{"formula": "As₄Hf₂Ni₃PdZr", "sg": "Cm", "xc": "HSE", "energy of mixing from Hf2ZrNi4As4 and Hf2ZrPd4As4 in the I-42m structure [meV/atom]": 5.984}